Simulation summary

Mo$_2$Ru$_3$Si$_3$Ge$_2$ (space group P2/m, monoclinic), Ge$_{\mathrm{Si}}$ (q = 0) (next to 2 Ge, 4 Mo, 4 Ru and 4 Si), calculated in a cell of 30 atoms / DFT-LDA / near-Fermi-level density of states (DOS, window half-width ≈ 0.4 eV): 0.621 states/eV per atom
calcium nickel arsenide (Ca$_2$Ni$_3$As$_4$) (space group P4mm, tetragonal) / PBEsol+DMFT / largest long-lived d-shell local moment in the paramagnetic state: 0.098 μ_B / largest equal-time local magnetic moment of any d shell: 0.996 μ_B
intermetallic Mg$_3$RhGa$_2$ (space group Immm, orthorhombic) / r2SCAN meta-GGA / unit cell dimension a: 3.265 Å / b-axis length: 4.369 Å / lattice parameter c: 15.02 Å / mass density: 4.888 g/cc / average nearest-neighbor distance ⟨d$_{NN}$⟩: 2.646 Å / min. internuclear distance: 2.524 Å
intermetallic Ca$_3$Mg$_2$Ga(010) surface (space group Cmmm, orthorhombic), 16.1-Å-thick slab / GGA-PBEsol / near-Fermi-level density of states (DOS, window half-width ≈ 0.2 eV): 0.704 states/eV per atom
ZrNbMo$_2$Cr$_4$C$_4$ (space group I4mm, tetragonal) / HSE06 hybrid DFT / polycrystalline longitudinal sound velocity: 8.094 km/s / S-wave velocity of the polycrystalline material: 4.646 km/s / θ$_D$ from the mean sound velocity: 685.3 K
strontium telluride (Sr$_4$Te$_3$) (space group R$\bar{3}$m, rhombohedral) / r2SCAN meta-GGA / unit cell dimension a: 4.674 Å / lattice parameter c: 46.04 Å / mass density: 4.194 g/cc / average nearest-neighbor distance ⟨d$_{NN}$⟩: 3.333 Å / min. internuclear distance: 3.328 Å
YTaGe (space group P4/nmm) / SevenNet-0 (machine-learned potential) / bulk modulus K: 85 GPa
CdHg$_3$SeTe$_3$ (space group R3m, rhombohedral), Bi$_{\mathrm{Te}}$, 1 of 12 replaced / MS0 / computed gap between the highest occupied and lowest unoccupied levels: 0.000 eV
MgZn2O3 (space group Amm2), neutral Mg-on-Zn antisite (site 4 of 4), 24-atom cell, from the pure elements / r2SCAN+rVV10 / E$_{form}$: -2.7 eV
rubidium silver selenide (RbAg$_3$Se$_2$) (space group P$\bar{3}$m1, trigonal), Se$_{\mathrm{i}}$ (q = 0), calculated in a cell of 36 atoms / HSE06 hybrid DFT / computed maximum gap around the Fermi energy: 1.482 eV / computed gap between the highest occupied and lowest unoccupied levels: 0.513 eV / M$_{tot}$ per cell: 2 μ_B / max. atomic spin moment m$_s$: 0.746 μ_B
InAl$_2$B$_2$As$_5$ (space group P1, triclinic), B$_{\mathrm{Al}}$ (q = 0) (site 1 of 2), 30-atom host supercell, chemical potentials taken from the elemental phases / GGA-PBEsol / E$_{form}$: 1.5 eV
mercury zinc telluride (Hg$_4$Zn$_3$Te$_7$) (space group Cm, monoclinic), Al$_{\mathrm{Hg}}$ (site 4 of 4), 1 of 12 replaced / HSE06 hybrid DFT (remark: doubtful) / substitution energy: 0.2 eV